Calculated properties

SnAsN3 (space group P2_1, monoclinic) | HSE06 | magnetic moment: 0.0 μB per atom
pyrite-type tin(IV) oxide | HSE06 | calculated least direct gap: 2.76 eV; vs lab value: SnO2 (P42/mnm): band gap 3.5 eV (approximate)
ZrPa (space group Pmmn, orthorhombic) | the Boltzmann equation for a metal (on r²SCAN's electron-phonon coupling, with PBEsol's spin-orbit correction) | mean free path of electrons at 300 K in r2SCAN, with any correction for spin-orbit coupling: 2.6 nm | phonon-limited resistivity at 300 K in r2SCAN, with any correction for spin-orbit coupling: 65.79 μΩ cm | resistivity at 300 K of a square wire 8 nm wide in r2SCAN, with any correction for spin-orbit coupling: 61.4 μΩ cm | Drude lifetime of the electrons at 300 K in r2SCAN, with any correction for spin-orbit coupling: 8.8 fs | ratio of the highest to the lowest resistivity by direction in r2SCAN, with any correction for spin-orbit coupling: 2.05 | phonon-limited resistivity at 300 K along the best direction in r2SCAN, with any correction for spin-orbit coupling: 52.32 μΩ cm
CrNaRb2Cl6 (space group Fm-3m, cubic) | HSE06 | formation energy: -1.8 eV per atom
CdLi2O2 (space group P-3m1, trigonal) | r²SCAN | lattice thermal conductivity in its best direction at 300 K by the Boltzmann equation in r2SCAN: 7.22 W/(m K)
In2S3 (space group R-3c) | phonons at Γ and the response to a field (r²SCAN+rVV10) | static permittivity, as AMSET was given it: 18.1 | polar phonon's effective energy: 36 meV
double perovskite barium gadolinium niobate (space group I4/m, tetragonal) | r²SCAN | density: 6.71 g/cm³ | energy above competing phases: -56 meV/atom | cohesive energy: 6.50 eV/atom
chalcopyrite silver gallium diselenide | a fit to the RPA's screening (on r²SCAN's bands) | inverse range of the screening: 1.21 Å⁻¹
chalcopyrite CuAlS2 (space group I-42d), temperature: 300 | HSE06 | lattice thermal conductivity in its best direction at 300 K by the Boltzmann equation in HSE06: 6.15 W/(m K) | mean lattice thermal conductivity with one isotope of each element at 300 K by the Boltzmann equation in HSE06: 6.09 W/(m K) | share of the heat-carrying phonons' scattering that is by four-phonon collisions at 300 K by the Boltzmann equation in HSE06: 14.9 % | free path beyond which half of the heat is carried at 300 K by the Boltzmann equation in HSE06: 197.3 nm | lattice thermal conductivity along a at 300 K by the Boltzmann equation in HSE06: 6.02 W/(m K) | lattice thermal conductivity along b at 300 K by the Boltzmann equation in HSE06: 6.02 W/(m K)
SrGeTeO6 (space group P312, trigonal) | r²SCAN | highest vibration at Γ, without the longitudinal shift: 715 cm⁻¹ | strongest Raman line between 120 and 400 cm⁻¹: 234 cm⁻¹ | scattering efficiency of the strongest Raman line between 120 and 400 cm⁻¹: 17.7 10⁻⁹ per cm and steradian | share of the strongest Raman line between 120 and 400 cm⁻¹ in the spectrum's area: 5 % | scattering efficiency of all the Raman lines between 120 and 400 cm⁻¹, longitudinal ones aside: 28.3 10⁻⁹ per cm and steradian
Fe3VSi2 (space group P-3m1, trigonal) | r²SCAN | bulk modulus: 239 GPa
SnMgHo (space group I4/mmm, tetragonal), (112) facet | r²SCAN | work function: 4.1 eV
LiNbO3-type lithium metatantalate | Meep, on r²SCAN with the gap of HSE06 | wire-grid extinction ratio at 193 nm: 36.9 dB | wire-grid transmittance at 193 nm: 19 %
BePd6Ho2 (space group Fm-3m, cubic) | r²SCAN | shear modulus: 29 GPa | Young's modulus: 82 GPa
FeGa2O4 (space group Imma), start: HSE06 | G0W0@HSE06 | band gap by G0W0 from HSE06: 1.73 eV | least direct gap within one spin by G0W0 from HSE06: 1.73 eV | splitting of the conduction edge between the spins by G0W0 from HSE06: 0.00 eV | splitting of the valence edge between the spins by G0W0 from HSE06: 0.00 eV
B2 YCd (space group Pm-3m) | r²SCAN | product of λ and the phonons' mean square energy in r2SCAN, with any correction for spin-orbit coupling: 57 meV² | logarithmic mean energy of the phonons that couple in r2SCAN, with any correction for spin-orbit coupling: 10.2 meV
Cr3Si-type V3Ge | GGA-PBEsol | shear modulus: 49 GPa | Young's modulus: 135 GPa
Ag2GaAlO4 (space group P-3m1) | r²SCAN | bulk modulus: 167 GPa
Ga2InTe3 (space group C2/m, monoclinic) | r²SCAN+rVV10 | density: 5.48 g/cm³ | energy above competing phases: 18 meV/atom | cohesive energy: 3.11 eV/atom
Zn4TeS3 (space group Pmn2_1, orthorhombic) | HSEsol | calculated band gap: 2.8 eV
SrSc4O6 (space group Cmcm) | r²SCAN | magnetic moment: 0.0 μB per atom
Pd4P (space group Pm, monoclinic) | r²SCAN | density: 10.23 g/cm³ | energy above competing phases: 18 meV/atom | cohesive energy: 4.37 eV/atom | states at Fermi level: 0.35 per eV per atom; vs lab value: Pd4P (amorphous): density 10.22 g/cm³
Ba4SiP4 (space group P-43n, cubic), (210) facet | r²SCAN (remark: may be polar) | surface energy: 0.7 J/m²
monoclinic hafnium dioxide | r²SCAN+U | density: 10.10 g/cm³ | energy above competing phases: -397 meV/atom; vs lab value: density 10.108 g/cm³ (monoclinic, baddeleyite type, 298 K, X-ray density)